Calculated properties

r²SCAN+rVV10 run on C2/m TiO(20-1) on P-3m1 Sb2Te(0001) finished: work of separation = 1.47 J/m², shortest distance across = 2.69 Å, contact potential = -1.58 eV
r²SCAN+rVV10 run on Nb2GaC(0001) [P6_3/mmc]/WC(10-11) [P-6m2] junction finished: work of separation = 5.47 J/m², shortest distance across = 2.36 Å, contact potential = 0.587 eV
r²SCAN+rVV10 run on VH2(110) [Fm-3m]/SmRh(110) [Pm-3m] junction finished: work of separation = 2.30 J/m², shortest distance across = 1.77 Å, contact potential = 0.402 eV
r²SCAN+rVV10 run on RuAl(111) [Pm-3m]/TaSi2(0001) [P6_422] junction finished: work of separation = 5.20 J/m², shortest distance across = 2.30 Å, contact potential = 0.0465 eV